{"compound": "interstitial O2 molecule in amorphous In-Ga-Zn oxide (In:Ga:Zn = 4:1:1)", "system": "mean over sites beside voids", "method": "HISS", "remark": "a learned potential made the glass; not checked against measurements, and a related check on crystals missed", "(0/2-) defect level below the bottom of the conduction band [eV]": 0.94, "(0/1-) defect level below the bottom of the conduction band [eV]": 1.10, "(1-/2-) defect level below the bottom of the conduction band [eV]": 0.78}
{"compound": "N_O defect in melt-quenched amorphous InGaZnO4 (quench rate: 270 K/ps)", "system": "mean over sites", "method": "HSE06 (relaxed in HSE06)", "remark": "a learned potential made the glass; not checked against measurements, and a related check on crystals missed; the RPA puts such levels lower in energy", "(1+/1-) defect level below the bottom of the conduction band [eV]": 0.89}
{"compound": "nitrogen substituting for oxygen in amorphous indium gallium zinc oxide (In:Ga:Zn = 1:1:2)", "system": "at an O site originally bonded to Zn at 1.96 Å, Zn at 1.97 Å, Zn at 2.12 Å, In at 2.17 Å", "method": "hybrid DFT (HSE06)", "remark": "a learned potential made the glass; not checked against measurements, and a related check on crystals missed; the RPA puts such levels lower in energy; one site in one model", "(1+/1-) defect level below the bottom of the conduction band [eV]": 1.21}
{"compound": "N on O's site in amorphous In-Zn oxide (In:Zn = 1:5)", "system": "at an O site originally bonded to Zn at 1.94 Å, Zn at 1.96 Å, Zn at 1.96 Å, Zn at 2.03 Å", "method": "DD-PBE0", "remark": "a learned potential made the glass; not checked against measurements, and a related check on crystals missed; one site in one model", "(1+/1-) defect level below the bottom of the conduction band [eV]": 1.12, "(1+/1-) defect level above the top of the valence band [eV]": 1.78}
{"compound": "nitrogen substituting for oxygen in amorphous indium gallium zinc oxide (In:Ga:Zn = 2:1:3)", "system": "at an O site originally bonded to Zn at 1.98 Å, Zn at 2.02 Å, In at 2.07 Å, In at 2.23 Å", "method": "hybrid DFT (HSE06)", "remark": "a learned potential made the glass; not checked against measurements, and a related check on crystals missed; a single hole may be bound too weakly; one site in one model", "(1+/0) defect level below the bottom of the conduction band [eV]": 0.93, "(0/1-) defect level below the bottom of the conduction band [eV]": 0.97, "(1+/0) defect level above the top of the valence band [eV]": 1.34, "(0/1-) defect level above the top of the valence band [eV]": 1.30}
{"compound": "interstitial O in amorphous In-Ga-O with an In/Ga atomic ratio of 3/1", "system": "mean over sites", "method": "DD-PBE0", "remark": "a learned potential made the glass; not checked against measurements, and a related check on crystals missed", "(0/2-) defect level below the bottom of the conduction band [eV]": 0.93, "(0/2-) defect level above the top of the valence band [eV]": 2.08}
{"compound": "H_O (one H on an O site) in amorphous In-Ga-Zn oxide with In:Ga:Zn = 3:2:1", "system": "mean over 4 sites with 2 In + 2 Ga around the site", "method": "hybrid DFT (HSE06)", "remark": "a learned potential made the glass; not checked against measurements; the RPA puts such levels lower in energy; leaves out sites that trap nothing; some of its traps are shallow in r2SCAN, and may ionise in a larger cell", "(1+/1-) defect level below the bottom of the conduction band [eV]": -0.74, "position of the +1/-1 charge-state transition below the conduction band bottom, once each charge state has taken any downhill hop [eV]": -0.82}
{"compound": "an O vacancy in amorphous In-Ga-Zn oxide (In:Ga:Zn = 3:1:2)", "system": "168-atom sample no. 5", "method": "HSE06 (relaxed in HSE06)", "remark": "a learned potential made the glass; not checked against measurements; the RPA puts such levels lower in energy", "trap depth below E_C of the (+2/0) level, with the energetically preferred site taken for each charge [eV]": -0.24}